Ga2Al2PSb3 (P-4m2) by DFT (r2SCAN) (remark: doubtful: it includes the strain energy of another functional's geometry) → enthalpy of formation -0.3 eV per atom
tetragonal tantalum molybdenum nitride (TaMoN) (P4/nmm) by DFT-PBEsol → enthalpy of formation -0.9 eV per atom
orthorhombic ScB₃N₄ (Pmm2) by DFT (LDA) → enthalpy of formation -0.9 eV per atom
orthorhombic In₂AlP₂Sb (Imm2) by PET-MAD-S 1.6 (machine-learned potential) → enthalpy of formation -0.3 eV per atom
inverse perovskite Sc₃InN by PET-OMat-S (machine-learned potential) → enthalpy of formation -1.2 eV per atom
rhombohedral indium gallium aluminum sulfide (InGa₂AlS₆) (R3) by PBEsol+D3(BJ) (remark: doubtful: it includes the strain energy of another functional's geometry) → enthalpy of formation -0.8 eV per atom
GaInB2N4 (P4/mmm) by DFT-PBEsol → enthalpy of formation 0.8 eV per atom
tetragonal magnesium telluride (MgTe₃) (P4̄2₁m) by PET-OMat-S (machine-learned potential) → enthalpy of formation -0.2 eV per atom
orthorhombic PZT 50/50 (Pb₂ZrTiO₆) (Amm2) by DFT (r2SCAN) (remark: doubtful: it includes the strain energy of another functional's geometry) → enthalpy of formation -2.7 eV per atom
trigonal Ag₂PbPI (P3m1) by DFT (LDA) → enthalpy of formation -0.1 eV per atom
hexagonal tantalum molybdenum nitride (TaMoN₂) (P6̄m2) by PET-OMat-S (machine-learned potential) → enthalpy of formation -0.6 eV per atom
VFe5Sn2Ge2 (Cm) by DFT (r2SCAN) (remark: doubtful: it includes the strain energy of another functional's geometry) → enthalpy of formation 0.0 eV per atom
orthorhombic Cd₃Zn₃C₂Te₂ (Cmm2) by DFT (LDA) (remark: doubtful: it includes the strain energy of another functional's geometry) → enthalpy of formation 0.5 eV per atom
trigonal hafnium zirconium titanium nitride (HfZrTiN₃) (P3m1) by r2SCAN+rVV10 (remark: doubtful: it includes the strain energy of another functional's geometry) → enthalpy of formation -2.0 eV per atom
TaNb2C3 (C2/m), C2/m order with 39% unlike pairs by DFT (r2SCAN) → enthalpy of formation -0.6 eV per atom
monoclinic indium gallium aluminum nitride (In₃Ga₂AlN₆) (Cm) by DFT-PBEsol → enthalpy of formation -0.4 eV per atom
hexagonal tantalum tungsten sulfide (TaW₃S₈) (P6̄m2) by optB88-vdW → enthalpy of formation -1.1 eV per atom
tetragonal ordered Hf₀.₂₅Ti₀.₇₅S₂ (P4̄m2) by DFT-PBE → enthalpy of formation -1.0 eV per atom
orthorhombic V₅B₄C₂ (Cmmm) by DFT-PBE → enthalpy of formation -0.5 eV per atom
orthorhombic Ta₈C₃N₅ (Pmm2), Pmm2 site ordering, fraction of unlike pairs = 46% by MACE-MPA-0 (machine-learned potential) → enthalpy of formation -0.9 eV per atom
IrCuAl6 (P-6m2) by DFT (LDA) → enthalpy of formation -0.3 eV per atom
trigonal copper bismuth telluride (CuBiTe₂) (P3m1) by DFT-PBEsol → enthalpy of formation 0.0 eV per atom; vs measured: CuBiTe2 (phase not stated): formation enthalpy = -61.3 kJ/mol (298 K, EMF)
monoclinic intermetallic V₃MoNi₈ (C2/m) by DFT-PBEsol → enthalpy of formation -0.2 eV per atom
cubic magnesium phosphide (Mg₃P₂) (Pn3̄m) by DFT-PBEsol → enthalpy of formation -0.4 eV per atom; vs measured: Mg3P2 (Ia-3): formation enthalpy = -464.6 kJ/mol (298 K, relative to white phosphorus)